Q: What does r2SCAN on HSE06 geometries give for the Zr–Nb complex (Zr_Hf–Nb_Hf) in monoclinic hafnium(IV) oxide (charge -1, spin 1, about C1 symmetry, nucleus: Zr with 7 O at 1.99 to 2.28 Å, part of the defect, 3.92 Å from the atom with the most spin)?
A: The integrated spin magnetization in the atom's Voronoi volume is 0.028 electrons.

Q: What does r2SCAN on HSE06 geometries give for Au on Si's site in 3C-SiC (space group F-43m) (3C polytype, charge +1, spin 1, about C1 symmetry, nucleus: C with 4 Si at 1.88 to 1.89 Å, 5.48 Å from the atom with the most spin, mean of 2 alike) (remark: the ground state is unsure)?
A: The integrated spin magnetization in the atom's Voronoi volume is 0.040 electrons.